DFT results

zincblende AlP (110) [F-43m] (7.7 Å thick film) was studied in PBEsol, where its mean nearest-neighbour (NN) spacing equals 2.334 Å, its extent of the slab's atomic coordinates along the surface normal equals 6.201 Å and its shortest nearest-neighbor distance equals 2.326 Å.